First-principles data

compound & space group & system & functional & remark & result \\
\hline
RbKZnGe & Amm2 & Pb-for-K substitution, 1 in 8 & PBEsol & doubtful & total spin moment per cell 0.499 μB; highest spin moment of any atom 0.108 μB \\
TaWN & P4/nmm & - & HSE12s & - & calculated energy band gap 0.00 eV \\
ScPd & Cmcm & (001) surface, 8.9 Å film & PBEsol & - & workfunction 3.92 eV \\
V₈Ni & I4/mmm & (100) face, 4.3 Å film & MACE-MPA-0 (machine-learned potential) & - & surface energy 2.86 J m⁻² \\
AuAg3In8 & Pm-3m & (111) surface, 7.6 Å film & optB88-vdW & doubtful & DOS within ~0.2 eV of EF 0.327 states/eV per atom \\
VN & I4₁md & (110) face, 4.7 Å film & HSE06 & doubtful: it includes the strain energy of another functional's geometry & surface energy 3.35 J m⁻² \\
Ir2AuZn4 & Cmmm & - & vdW-DF2 & - & DOS within ~0.4 eV of EF 0.298 states/eV per atom \\
Sc₄Ir₂Au & R3̄m & - & r2SCAN & - & DOS within ~0.4 eV of EF 0.513 states/eV per atom \\